Computed values

the reaction Rh(CH3CH(CH2)CH3)(CO)2* + H* → Rh(CO)2* + CH3CH(CH3)CH3* on Al/Rh-terminated RhAl(110) was studied in optB88-vdW//rev-vdW-DF2 (remark: this method puts whole depositions too far uphill), where its reaction energy at infinite separation of the adsorbed species equals -0.69 eV. A Zn atom (bonded to 4 O at 1.91 to 2.10 Å) (the higher in coupling of 2 such) in amorphous multicomponent oxide with In, Ga and Zn cations in a mole ratio of 5:1:6 (non-defective cell, melt-quench realization 3) was studied in LAK on r2SCAN geometries (remark: such values missed their lab check; a learned potential made the glass), where its zinc-67 quadrupolar coupling C_Q equals 26.3 MHz. Mo on In's site in zinc-blende InP [F-43m] was studied in G0W0@r2SCAN + r2SCAN+rVV10 relaxation energies (remark: less sure for a partly filled d or f shell; a charge may not be stable; not converged with the cell's size; not checked against measurements), where its charge-state transition level (-/0) referenced to the VBM equals 1.51 eV. The reaction SnH2* → SnH* + H* (decomposition of an adsorbed fragment; the group's H moves to a surface Si atom that is two bonds from its site) bridging the two atoms of one dimer (Si and Si) on otherwise clean Si(001)-2×1 (2.36 nm² cell) was studied in transition-state theory on rev-vdW-DF2//r2SCAN+rVV10 (remark: r2SCAN+rVV10 missed its lab check on barriers; the path was followed in a higher electronic state), where its log10(k/s⁻¹) at 400 °C equals 9.8, its log10(k/s⁻¹) at 600 °C equals 10.5, its log10(k/s⁻¹) at 800 °C equals 10.9 and its log10(k/s⁻¹) at 1000 °C equals 11.2.